Crystal	Case	Method	Remark	Surface binding energy of the solute relative to a substitutional site in bulk Al, negative for binding, for the site inherited from the cleaved boundary [eV]
Pb impurity at the Σ7 (321)[-111] symmetric tilt grain boundary of face-centered cubic Al	area per solute atom of 1.19 nm²	r2SCAN meta-GGA	not checked against measurements	-1.94